Calculated properties

AlN, aluminum-site lithium complexed with aluminum-site scandium (LiAl–ScAl), charge +1, spin 3/2, about Cs symmetry, nucleus: Li with 4 N at 1.99 to 2.11 Å, part of the defect, 2.11 Å from the atom with the most spin by PBEsol on HSE06 geometries -> contact hyperfine coupling to the lithium-7 nucleus -3.44 MHz, ⁷Li dipolar hyperfine coupling T (A∥ = a_iso + 2T) -0.73 MHz, CQ(⁷Li) 0.05 MHz, Voronoi atomic spin population ρ 0.098 electrons